reactant-side complex along the gas-phase abstraction path from Zn(C2H5)2 + NH2 to Zn(CH3CH)(C2H5) + NH3, spin doublet
functional: ωB97X-D3(BJ)
C-H distance (bond that the reaction breaks): 1.10 Å
C-H Mayer bond order (bond that the reaction breaks): 0.96
N-H distance (bond that the reaction forms): 3.09 Å
N-H Mayer bond order (bond that the reaction forms): 0.00

clean Ta(110) surface, surface Ta atom (bonded to 2 H and 10 Ta; level with the adsorbate-free surface's top heavy atom; one of 2 alike) beside reacted SiH3(NiPr2) (split into C6H14NSi (on Ta) and 3 × H (on Ta)), surface coverage 0.81 nm⁻²
functional: PBEsol ΔSCF on r2SCAN+rVV10 geometries
remark: its lab check passed, but had no case like this; other products may be lower
core-level Ta 4f7/2 binding energy (from the Fermi level, calibrated to one measured line): 22.02 eV
core-level Ta 4f7/2 binding-energy shift (relative to the substrate's own line): 0.45 eV

CSi [F-43m, #216], P_Si substitutional defect in the Si core of a pure-edge Lomer dislocation, Burgers vector 1/2⟨110⟩, line along ⟨110⟩, glide plane (001), core structure: 5/7 ring, one defect per 12.3 Å of line
functional: r2SCAN
remark: the crystal between the cell's cores is strongly sheared
distance from P to its nearest atom (in the bulk, charge +1): 1.82 Å
Löwdin charge of P (in the bulk, charge +1): 1.29 e

bare CoO(100) surface, reaction Co* + 2 HCl(g) + PMe3(g) → Co vacancy holding 2 H + CoCl2(PMe3)(g) at a top Co atom (originally bonded to 5 O), 1.42 nm² supercell
functional: HSE06-D3(BJ)//r2SCAN+rVV10
remark: not checked against measurements; a structure isn't fully relaxed; another spin state is close in energy
overall reaction energy per atom removed: -1.17 eV

Ge(110), with one H on each top Ge atom, etch step (*Ge)(*GeH)2GeF + HF(g) + NH3(g) → (*GeH)2GeF2 + *GeH + NH3(g) (HF breaking the Ge-Ge back bond, with NH3 as the proton's relay), 1.36 nm² cell
functional: HSE06-D3(BJ)//r2SCAN+rVV10 with a ωB97M-V cluster correction
remark: not checked against measurements
co-adsorption energy of both molecules before reaction (negative if bound): -0.94 eV
reaction energy (from the separated reactants to the separated products): -0.01 eV
reaction energy (from the separated reactants to the adsorbed products, before desorption): -0.28 eV
desorption energy of the gaseous product: 0.26 eV

NiAl [Pm-3m], (210) surface, 15.4 Å slab, relaxed in the 1×1 cell, cut between atomic planes 0.64 Å apart, with Ni outermost on one side and Al on the other, on the side cut with Al outermost, for the Al atom 1.12 Å below the outermost atom
functional: r2SCAN
remark: r2SCAN probably overstates the clean faces' magnetism
outward displacement from the bulk site: 0.10 Å
lateral displacement from the bulk site: 0.04 Å
Bader charge: 1.60 e
shortest Al-Ni distance: 2.421 Å

a shorted capacitor of wurtzite Zn0.67Mg0.33O (0001) between Cu(111) electrodes, 8 cation planes thick, ordered alloy with zigzag chains of the rarer cation, fcc Cu strained to fit the film, abrupt single-domain model
functional: r2SCAN+rVV10
remark: not checked against measurements; a band edge is near the Fermi level in r2SCAN+rVV10, so carriers may spill into the film
out-of-plane polarization in the film's middle as a share of the bulk's: 101 %

a free-standing (001) film of 6 cation layers cut from monoclinic (P21/c) Hf0.5Zr0.5O2, Hf and Zr in alternate planes, 2×1 cell, bare, doped with 2 Dy for Hf and 1 O vacancy per 53 Å² cell, dopants in the middle layers
functional: r2SCAN+rVV10
remark: not checked against measurements; the k-mesh can miss a band edge; 4f levels left out
ionisation energy (face with the higher vacuum level before doping): 7.20 eV
ionisation energy (face with the lower vacuum level before doping): 7.36 eV
electron affinity (face with the higher vacuum level before doping): 3.93 eV
electron affinity (face with the lower vacuum level before doping): 4.08 eV
theoretical band gap (counting any surface states): 3.27 eV

a-InGaZnO (In:Ga:Zn = 5:1:3), O atom (bonded to 1 Ga and 3 Zn; 2.92 Å from the defect) at interstitial H (charge -1; as H on metal; nearest metals Zn at 1.7 Å, Zn at 1.9 Å, In at 2.3 Å, Ga at 2.4 Å and Zn at 3.1 Å)
functional: r2SCAN
remark: not checked against measurements; a learned potential made the glass; usually not the lowest form at this charge; without the cell's charged background, about 0.2 eV higher per unit of positive charge; with the core hole its sign may differ
initial-state O 1s binding-energy shift (relative to its element's mean in the defect-free film): -0.01 eV
initial-state O 1s binding-energy shift (relative to the same atom without the defect): -0.02 eV

intermediate 1 for Si-N scission in Si(NH2)(OH)2-N(SiH3)2 (Si3N4 cluster model) by aqueous H2PO4⁻, 3 further explicit waters, etchant at 1 mol/L, associative path; at this point: adduct
functional: ωB97M-V/SMD//B3LYP-D4
Si-N Wiberg bond order (bond to the leaving group): 0.68
intrinsic atomic orbital charge on the central Si: 1.79 e
intrinsic atomic orbital charge on the leaving N: -1.34 e

decomposition of surface-bound MoBr4 to surface-bound MoBr3 and Br on Mo(110) with 3.6 coadsorbed C2H5 per nm², supercell area of 1.12 nm²
functional: optB88-vdW//rev-vdW-DF2
remark: the same calculation in rev-vdW-DF2 missed its lab check on clean surfaces' barriers; the saddle has no imaginary mode on a rigid slab; the clean surface's value is doubtful; an earlier saddle may be higher; further bonds break past the saddle
energy of the transition state less that on the clean surface, both relative to the gas: 1.55 eV

AlCo [Pm-3m, #221], stretched along [100], otherwise unconstrained
functional: r2SCAN
remark: run without spin, though a magnetic state lies lower at the highest stress; past the first instability in r2SCAN
volume change (at 42.5% tensile strain): 15.8 %
volume change (at 45% tensile strain): 17.2 %
volume change (at 47.5% tensile strain): 18.7 %
volume change (at 50% tensile strain): 20.2 %
volume change (at 52.5% tensile strain): 21.6 %
volume change (at 55% tensile strain): 23.3 %

gaseous Mo(CO)5(PMe3), name: pentacarbonyl(trimethylphosphine)molybdenum
functional: binary-encounter-Bethe (BEB) theory on G0W0 levels//ωB97X-D3(BJ)
remark: not checked against measurements
total electron-impact ionization cross section at 8 eV: 0.233 Å²
total electron-impact ionization cross section at 10 eV: 1.45 Å²
total electron-impact ionization cross section at 12 eV: 2.82 Å²
total electron-impact ionization cross section at 15 eV: 5.26 Å²
total electron-impact ionization cross section at 20 eV: 12.4 Å²
total electron-impact ionization cross section at 30 eV: 23.2 Å²

amorphous Ga-Zn oxide (Ga:Zn = 1:2), Zn atom (bonded to 4 O; 2.65 Å from the defect) at an O vacancy holding two H (charge +2; as one H on metal and a hydroxyl; the missing O was bonded to 4 Zn; nearest metals Zn at 1.8 Å, Zn at 1.9 Å, Zn at 2.1 Å, Zn at 2.4 Å and Zn at 3.4 Å)
functional: r2SCAN
remark: such values missed their lab check; a learned potential made the glass
quadrupole coupling C_Q of ⁶⁷Zn: -22.7 MHz
field-gradient asymmetry η: 0.59

amorphous HfO2 with 6.7 OH per nm², recoil ejection of OH from the surface, center-of-mass impulse on OH along the outward normal, with its O atom 1.41 Å below the highest atom and 2 O-Hf bonds to the substrate, cell area 1.19 nm², T = 0 K
functional: RPBE on r2SCAN geometries
remark: not checked against measurements; a learned potential made the glass
frozen-atom removal energy (to take neutral OH far away with every atom frozen): 5.86 eV

NbB2 [P6/mmm], Mg migration by the vacancy mechanism, on Nb's site, paired with a vacancy of Nb
functional: r2SCAN
Bader charge of Mg (at the transition state): 1.69 e
magnetic moment of Mg (at the transition state): 0 μB
relaxation volume (at the transition state): 2.5 Å³
shortest Mg-B distance (at the transition state): 2.39 Å
shortest Mg-Nb distance (at the transition state): 3.06 Å